crystal & symmetry & case & functional & remark & result \\
\hline
a free-standing (0001) film of 10 cation layers cut from wurtzite (P63mc) ZnO & - & 2×2 cell, with 2 × (OH⁻ added on the positive face and H⁺ added on the negative face) per 36 Å² cell & r²SCAN+rVV10 & not checked against measurements; sensitive to the arrangement of H; the k-mesh can miss a band edge & ionization energy I at the face with positive polarization charge 4.26 eV; VBM depth below the vacuum level of the negative polar face 4.32 eV; electron affinity of the positive polar surface 3.35 eV; χ (P⁻ surface) 3.42 eV; computed bandgap energy (counting any surface states) 0.91 eV \\
the gas-phase protolysis HfCl2I2 + HI → HfClI3 + HCl & - & - & CCSD(T)//ωB97X-D3(BJ) & the same calculation in ωB97M-V missed its lab check on transition metals' reaction enthalpies & molar reaction enthalpy ΔrH at T = 298 K 10.9 kJ/mol \\
OH-terminated α-cristobalite SiO2(101) with 4.9 single Si-OH groups per nm² & - & band of the O-H stretch of OH bonded to Si (one mode per cell) at the reacting site before the step O-Ru(C5H5)(CO)2* + H2O → O-Ru(OH)(CO)2* + CpH (earlier: RuCpEt(CO)2 binds at O-H and loses Et as C2H6), cell area 1.6 nm² & r²SCAN+rVV10 & not checked against measurements & infrared intensity I⊥ (per cell, field perpendicular to the surface plane) 3.0 km/mol \\
Bi atom dissolved interstitially in amorphous La2O3 & - & charge state 0, ground-state site in each structural model, averaged over models & r²SCAN+rVV10 on r²SCAN geometries & not checked against measurements; a learned potential made the glass; the glass settled further in some cells & solution energy relative to bulk Bi 0.33 eV; solution energy with a gas-phase Bi atom as reference -2.21 eV \\
HfO2 on InGaZnO4 (both amorphous) & - & O atom (bonded to 1 H at 0.98 Å and 2 Ga at 1.86 to 1.90 Å; bonded to the added H; 4.2 Å into the amorphous InGaZnO4 from the interface) at a Ga vacancy with added 2 H (charge +2; spin moment 1 μB; 2.3 Å into the amorphous InGaZnO4 from the interface) in a stack & hybrid DFT (HSE06) & one small model of the interface; includes a wider rearrangement of the stack; atoms move off their sites & ground-state IAO charge of O -0.71 e \\
CH3N(CH2)CH2CH2N(CH3)CH3* dissociation to CH3N(CH3)CH2CH2N(CH2)CH2* + H* on the CoSi2(110) surface exposing both Co and Si & - & - & RPBE//rev-vdW-DF2 & the barrier may be too low, as DFT didn't follow the whole path & forward activation barrier from the adsorbed reactant 1.17 eV \\
p(2×2) asymmetric-dimer reconstruction of clean Ge(100) & - & Cl atom (bonded to Si; Cl-Si 2.23 Å) of intact adsorbed Si2Cl6, coverage 0.78 × 10¹⁴ cm⁻² & r²SCAN+rVV10 & at best metastable, as a reacted form is lower & z coordinate relative to the highest non-hydrogen atom of the slab without adsorbate 0.9 Å \\
BaTiO3/CaTiO3 superlattice (perovskite structure, (111) orientation) & - & 2 and 2 cation planes in turn, stress-free, space group R3 & r²SCAN+rVV10 & not checked against measurements & mean distance between barium and its coordinating neighbours 2.788 Å; minimum bond length around Ba 2.685 Å; CN_eff(Ba) 11.6; maximum Ba displacement from the ideal position 0.09 Å; mean distance between calcium and its coordinating neighbours 2.578 Å; minimum bond length around Ca 2.456 Å \\
hexagonal TaN & #189 & bound P–vacancy pair, with the vacancy on the Ta site,, lowest-energy Ta site & RPBE on rescaled r²SCAN geometries & not checked against measurements; the small cell strains the interstitial, raising its energy; includes the vacancy's move to another kind of site & log10 of the vacancy concentration per host atom required to trap 50% of the P at 100 °C -41.2; log10 of the vacancy concentration per host atom required to trap 50% of the P at 400 °C -22.8; log10 of the vacancy concentration per host atom required to trap 50% of the P at 800 °C -14.3 \\
rutile SnO2 & - & F_O-In_Sn associate, charge +1, spin 1/2, about Cs symmetry, nucleus: Sn with 6 O at 2.01 to 2.18 Å, 2.18 Å from the atom with the most spin & PBEsol on HSE06 geometries & - & Voronoi spin population of the atom -0.005 electrons \\
TaH3Cl2 + AlH3 → TaH4Cl + AlH2Cl (gas-phase ligand exchange) & - & - & ωB97X-D3(BJ) & - & r(Ta–Cl) of the reacting bond in the first reactant 2.26 Å; Mayer's bond order for the reacting tantalum-chlorine bond in the first-listed reactant 1.21; Hirshfeld atomic charge on tantalum in reactant 1 0.52 e; reacting Al-H bond distance in reactant 2 1.59 Å; BO_Mayer(Al–H) of the reacting bond in reactant 2 0.95; Hirshfeld partial charge on the Al atom of the second reactant 0.49 e \\
layered hexagonal (held flat) AlN with Li on 2.08% of the cation sites and Si on 4.17% of the cation sites & - & stress-free, one quasi-random Al45Si2LiN48 cell & HSE06 on r²SCAN+rVV10 geometries & not checked against measurements & highest occupied level relative to that of the wurtzite phase, aligned at the anions 0.40 eV; ΔEc relative to wurtzite (anion-aligned) 0.31 eV \\
HfZrO4 & #7 & Al_Zr-Ta_Hf associate, polar orthorhombic phase, Hf and Zr in alternate (001) planes, charge -1, spin 1/2, about C1 symmetry, nucleus: O with 2 Zr at 2.10 to 2.22 Å, 1 Ta at 2.16 Å and 1 Hf at 2.25 Å, 2.16 Å from the atom with the most spin & hybrid DFT (HSE06) & - & Fermi contact hyperfine coupling a_iso of ¹⁷O 0.35 MHz; anisotropic ¹⁷O hyperfine coupling constant b (A∥ = a + 2b) -4.60 MHz; ¹⁷O CQ -1.90 MHz; asymmetry parameter of the electric-field-gradient (EFG) tensor 0.34; Voronoi spin population of the atom 0.041 electrons; atomic p spin population ρp (PAW sphere) 0.011 electrons \\
PdSi & Pnma & free-standing 0.69 nm thick (010) film, 4 atomic layers, 300 K, current along [001] & RPBE on rescaled r²SCAN geometries & not checked against measurements & G_ball/W 3.35 G₀/nm; ballistic Landauer conductance per cross-sectional area G/A 0.372 ×10¹⁵ S/m²; ballistic G/A as a fraction of the bulk value 0.843; electrical conductivity normalized to the bulk value for the same constant relaxation time 0.606 \\
second transition state for aqueous H2O2 (O-O bond retained) cleaving the Al-O bond of the Al2O3 model cluster AlCl2(H2O)-OAl(OH)2(H2O) & - & 3 further explicit waters, etchant at 1 mol/L, a path on which the metal first binds the new group; at this point: Al-O breaks & ωB97M-V/SMD//B3LYP-D4 & - & Wiberg bond index of the Al–O bond to the leaving group 0.13; net atomic charge of the aluminum centre from intrinsic atomic orbitals 1.21 e; leaving-oxygen IAO charge -0.88 e \\
monoclinic ZrO2 & - & Ga_Zr-v_O associate, charge +2, spin 1/2, on the O site with 3 Zr at a mean 2.09 Å, about C1 symmetry, nucleus: Ga with 5 O at 1.92 to 2.03 Å, part of the defect, 1.97 Å from the atom with the most spin & hybrid DFT (HSE06) & the sign means little, as η is near 1 & CQ(⁶⁹Ga) -16.4 MHz; asymmetry parameter of the electric-field-gradient (EFG) tensor 0.97 \\
GaN & - & Mn_Ga-v_N associate, μ_tot(q = +2) = 3 μB, μ_tot(q = +1) = 4 μB & DD-r²SCAN + one-dimensional multiphonon theory with HSE06 coupling & from an extrapolated curve; such values missed their lab check badly, and real capture can be far faster & hole capture cross section by direct multiphonon emission at 300 K for the defect in charge state +1 1.1e-18 cm² \\
α-MoTe2 & - & Fe_i & DD-RSH-CAM & a lower state may be missing; less sure for a partly filled d or f shell; this method missed its lab check & (2+/0) level relative to the valence band maximum 0.79 eV; (2+/0) level's depth below the conduction band minimum 0.35 eV; (0/-) level relative to the valence band maximum 0.83 eV; (0/-) level's depth below the conduction band minimum 0.31 eV \\
the aqueous cleavage of the Si-N bond of Si(NH2)3-NH2 (a cluster model of silicon nitride) by water & - & 2 further explicit waters, in pure water, associative path & ωB97M-V/SMD//B3LYP-D4 & this method missed its lab check; the change with temperature is unreliable; ωB97M-V's Si-N barriers are far below those from measured etch rates & activation free energy at 80 °C (largest rise from the reactants or any earlier minimum) 89.1 kJ/mol; base-10 logarithm of the per-bond Eyring rate (s⁻¹) in neat water at 80 °C -0.3; activation free energy at 160 °C (largest rise from the reactants or any earlier minimum) 102.5 kJ/mol; base-10 logarithm of the per-bond Eyring rate (s⁻¹) in neat water at 160 °C 0.6 \\
melt-quenched amorphous InGaZnO4 (quench rate 3 K/ps) & - & O atom (bonded to 2 In, 1 Ga and 1 Zn; 2.73 Å from the defect) at interstitial H (charge +1; as a hydroxyl; nearest metals Zn at 2.3 Å, Zn at 2.4 Å, Zn at 2.5 Å, Ga at 2.6 Å and In at 2.9 Å) & LAK on r²SCAN geometries & such values missed their lab check; a learned potential made the glass; includes a lasting rearrangement of the glass & ¹⁷O NMR quadrupolar coupling parameter C_Q 3.00 MHz \\
the reaction SiBr3N(CH3)2* → N(CH3)2* + SiBr3* on Mo/Si-terminated tetragonal MoSi2(110) & - & - & rev-vdW-DF2 & this method missed its lab check; only an estimate, as no saddle converged & TS energy vs. gas-phase reactant -1.28 eV \\
diffusion of the pair of substitutional Ag and a vacancy on Al sites along the Σ3 (112)[1-10] symmetric tilt grain boundary in L12 Al3Sc & - & - & DFT (r2SCAN) & not checked against measurements & migration barrier Em, [1-10] direction 1.19 eV; migration barrier Em, [11-1] direction 1.09 eV; lowest-direction migration energy relative to bulk -0.01 eV; migration barrier in the easiest direction minus the bulk's, plus the segregation energy -0.35 eV \\
GaAs & - & Si_As-Li_i associate, trigonal C_3v center, charge q = 0 & DFT (r2SCAN) & - & bond length r(Li–Si) at the defect centre (64-site cell, one-point Brillouin-zone sampling) 2.475 Å; mean Si–Ga distance over 4 neighbors of the defect Si atom in a 64-site cell with one k-point 2.402 Å; total spin moment m_spin 0 μB \\
TS2 for In–N bond cleavage in In(OH)2(H2O)-NHIn(OH)2(H2O) (InN cluster model) by aqueous HF2⁻ & - & 3 further explicit waters, etchant at 1 mol/L, a path on which the metal first binds the new group; at this point: In-F forms & B3LYP-D4/C-PCM & - & absolute value of the imaginary frequency 60 cm^-1; attack angle relative to the bond to the leaving group 68 ° \\
tetragonal WSi2 & #139 & K diffusion via vacancies, occupying the Si lattice site, associated with a missing Si atom & DFT (r2SCAN) & - & Bader atomic charge of potassium in the transition-state configuration 0.43 e; magnetic moment of K at the transition state 0 μB; transition-state relaxation volume 11.3 Å³; minimum K-W distance at the transition state 2.45 Å; minimum K-Si distance at the transition state 2.66 Å \\
B(OH)2-OSi(OH)3 + OH⁻ reaction in water (B–O cleavage, borosilicate glass cluster model) & - & 1 further explicit water, etchant at 1 mol/L, associative path & r²SCAN-D4/SMD//B3LYP-D4 & this method missed its lab check; with so few waters the separated reactants lie too high, so the etchant seems too reactive & Gibbs energy change ΔG for forming the prereaction complex from the separated reactants at 25 °C -50.1 kJ/mol; ΔG_TS1 vs. isolated reactants (B–O bond making plus 2 H transfers, T = 25 °C) -19.9 kJ/mol; free energy ΔG of the reaction intermediate referenced to infinitely separated reactants (adduct, 25 °C) -53.4 kJ/mol; relative free energy of TS2 at 25 °C (B-O cleavage, separated reactants taken as zero) -7.0 kJ/mol; Gibbs free energy of the product complex relative to the separated reactants at 25 °C -51.5 kJ/mol \\
Y-doped rocksalt Zn0.67Mg0.33O with Y on 12.5% of cation sites and charge-compensating cation vacancies on 6.25% & - & cell and ions relaxed to zero stress, single Zn23Mg16Y6O48 SQS cell & DFT (LDA) & the same calculation in HSE06 missed its lab check & computed bandgap energy (counting any defect levels) 2.13 eV \\
θ-Al2O3 & #12 & Mg_Al-H_i associate, charge -1, spin 1/2, on the Al site with 6 O at a mean 1.93 Å, about C1 symmetry, nucleus: O with 3 Al at 1.78 to 1.87 Å, 2.25 Å from the atom with the most spin & hybrid DFT (HSE06) & this charge is never the stable one & principal component of A(¹⁷O) with the smallest absolute value -34.8 MHz; ¹⁷O HFC principal value Aii (second largest in magnitude) -34.9 MHz; oxygen-17 hyperfine interaction tensor eigenvalue farthest from zero -54.8 MHz; core correction A1c to the ¹⁷O Fermi-contact hyperfine coupling 4.56 MHz \\
the gas-phase dissociative electron attachment e⁻ + PH2(hmds) → PH2⁻ + hmds & - & hmds: bis(trimethylsilyl)amido & r²SCAN-D4//ωB97X-D3(BJ) & not checked against measurements & thermochemical threshold at 0 K 1.93 eV \\
dimerized Si(100) slab (2×1 reconstruction, one terminal H per dimer atom) & - & band of the skeletal bend at CH bonded to two C and Hf (mixed with the antisymmetric Hf-C stretch of CH bonded to two C and Hf; skeletal bend at C bonded to three C and Hf; the 3rd highest in wavenumber of 3 such; one mode per cell) at the reacting site after the step Si-H* + Hf(MeCp)2Me(OMe) → Si-Hf(MeCp)2(OMe)* + CH4, cell area 1.2 nm² & DFT-PBEsol & the product may have lower forms & harm. freq. 360 cm^-1 \\
amorphous InGaO_x (In/Ga = 1/5) & - & In atom (bonded to 6 O at 2.07 to 2.36 Å), defect-free, melt-quenched sample 3 & LAK on r²SCAN geometries & such values missed their lab check, which had only other elements; a learned potential made the glass; the sign means little, as η is near 1 & quadrupole coupling constant C_Q of ¹¹⁵In -173 MHz \\
gaseous Mo((CH3)3CN)2(N(CH3)2)I & - & - & ωB97X-D3(BJ) & - & dipole moment μ 4.30 D \\